First-principles data

crystal & space group & case & functional & result \\
\hline
FePdNi & P$\bar{6}$m2 & - & hybrid DFT (HSE06) & density of states within about 0.4 eV of the Fermi energy 0.328 states/eV per atom; spin polarization around the Fermi energy -37.40 %; maximum spin magnetic moment on a single atom 3.425 μ_B \\
Zr$_4$N & Pm$\bar{3}$m & substitutional O impurity at the N site, substituted fraction x = 1/8 & hybrid DFT (HSE06) & density of states within about 0.4 eV of the Fermi energy 0.677 states/eV per atom \\
Hf$_2$Zr$_3$Al & Amm2 & - & DFT (r2SCAN) & density of states within about 0.4 eV of the Fermi energy 0.810 states/eV per atom; energy of mixing ΔE$_{mix}$ (reference states: Hf$_5$Al and Zr$_5$Al, both in space group P$\bar{6}$2m) 2.602 meV atom⁻¹ \\
Y$_4$FeGa$_{12}$ & Im$\bar{3}$m & neutral interstitial Y, simulation box of 34 atoms & GAM & density of states within about 0.4 eV of the Fermi energy 0.396 states/eV per atom; spin polarization around the Fermi energy -17.56 %; maximum spin magnetic moment on a single atom 1.722 μ_B \\
Mn$_3$FePt$_2$Ni$_6$ & Pmm2 & substitutional Ag impurity at the Mn site (next to 1 Fe, 8 Ni and 3 Pt), substituted fraction x = 1/6 & DFT-PBEsol & density of states within about 0.4 eV of the Fermi energy 1.121 states/eV per atom; spin polarization around the Fermi energy 7.39 %; M$_{tot}$ per cell 28.71 μ_B; maximum spin magnetic moment on a single atom 3.253 μ_B \\
MnP-type ZrTe & Pnma & - & DFT-PBEsol & density of states within about 0.4 eV of the Fermi energy 0.482 states/eV per atom; VRH shear modulus G 50.01 GPa; E$_{VRH}$ 128.5 GPa; Poisson's ratio ν$_H$ in the Hill approximation 0.284; longitudinal sound speed in the polycrystalline material 4.656 km/s; S-wave velocity of the polycrystalline material 2.556 km/s \\
Th$_5$Pb$_4$ & P6$_3$/mcm & substitutional Sb impurity at the Pb site (9-fold site), substituted fraction x = 1/16 & DFT-PBEsol & density of states within about 0.4 eV of the Fermi energy 0.865 states/eV per atom \\
Si7C3 & I-4m2 & neutral C vacancy (site 2 of 2), 50-atom cell & DFT (LDA) & density of states within about 0.4 eV of the Fermi energy 0.187 states/eV per atom \\